Compound; Symmetry; System; Method; Remark; Result
PtAgCuAl3; Pmm2; Fe substituting for Cu, 1 in 4; GGA-PBEsol; -; "mean density of states in a window of roughly ±0.4 eV centred on E_F 0.455 states/eV per atom; spin polarization near E_F -8.50 %; total spin magnetic moment of the cell 0.551 Bohr magnetons; max. atomic spin moment m_s 0.733 Bohr magnetons"
PdGa5; I4/mcm; Au substituting for Pd, 1 in 4; GGA-PBEsol; doubtful; mean density of states in a window of roughly ±0.4 eV centred on E_F 0.235 states/eV per atom
RhMnNb6; Pm-3; Rh-site Ir, 1 in every 4 substituted; r²SCAN+SOC; -; mean density of states in a window of roughly ±0.4 eV centred on E_F 0.821 states/eV per atom
Ti5Te8; C2/m; neutral Te-site vacancy (site 1 of 3), calculated in a cell of 26 atoms; r²SCAN; -; mean density of states in a window of roughly ±0.4 eV centred on E_F 0.853 states/eV per atom